Simulation summary

compound, space group, theory, bulk modulus [GPa]
ScCoBC, No. 99, MACE-MPA-0 (machine-learned potential), 173